| Formula | Space group | Method | Result |
|---|---|---|---|
| LaCu2O4 | I41/a, no. 88 | r2SCAN | E_coh 5.15 eV per atom |
| RbUS2 | R-3m, no. 166 | r2SCAN+rVV10 | E_coh 5.01 eV per atom; DOS at EF 0.15 per eV per atom; band value of the electronic specific heat coefficient 1.36 mJ/(mol K²); density 5.70 g/cm³ |
| Mn3VSe4 | Cmm2 | r2SCAN+rVV10 | E_coh 4.06 eV per atom; density 4.48 g/cm³ |
| SrZnPu2N4 | Cmcm, no. 63 | r2SCAN | E_coh 4.78 eV per atom; density 9.63 g/cm³ |
| Ba2Ni2Zn | C2/m, no. 12 | r2SCAN+rVV10 | E_coh 3.30 eV per atom; DOS at EF 0.83 per eV per atom; band value of the electronic specific heat coefficient 9.85 mJ/(mol K²); density 5.35 g/cm³ |
| TlPu3O9 | Cmmm | r2SCAN | E_coh 5.33 eV per atom; density 7.97 g/cm³ |
| Ba2CeNpO6 | Fm-3m, no. 225 | r2SCAN | E_coh 6.34 eV per atom; density 7.10 g/cm³ |
| Tl2MgPaSe4 | P2/m, no. 10 | r2SCAN+rVV10 | E_coh 4.17 eV per atom; density 7.28 g/cm³ |
| Ca5Al | C2/m, no. 12 | r2SCAN | E_coh 2.39 eV per atom; DOS at EF 0.69 per eV per atom; band value of the electronic specific heat coefficient 9.72 mJ/(mol K²) |
| K5OBr2 | P21/m, no. 11 | r2SCAN+rVV10 | E_coh 2.67 eV per atom; density 1.93 g/cm³ |
| K2NaNp2O7 | Cmc21 | r2SCAN | E_coh 5.38 eV per atom; density 5.76 g/cm³ |
| NpNBr | P4/nmm | r2SCAN+rVV10 | E_coh 5.57 eV per atom; DOS at EF 0.15 per eV per atom; band value of the electronic specific heat coefficient 1.08 mJ/(mol K²); density 9.14 g/cm³ |
| Sr2Ga | Cmcm | r2SCAN | E_coh 2.46 eV per atom; DOS at EF 0.83 per eV per atom; band value of the electronic specific heat coefficient 5.85 mJ/(mol K²); density 3.43 g/cm³ |
| Ca2La3Zn3 | Immm, no. 71 | r2SCAN | E_coh 2.75 eV per atom; DOS at EF 0.73 per eV per atom; band value of the electronic specific heat coefficient 13.76 mJ/(mol K²); density 4.80 g/cm³ |
| RaFeCm2S5 | I4cm, no. 108 | r2SCAN | E_coh 5.08 eV per atom; density 7.44 g/cm³; total magnetization 10 μB per formula unit |
| Li2AgNpSe4 | P2/m, no. 10 | r2SCAN | E_coh 3.71 eV per atom; DOS at EF 0.37 per eV per atom; band value of the electronic specific heat coefficient 7.04 mJ/(mol K²); density 6.38 g/cm³ |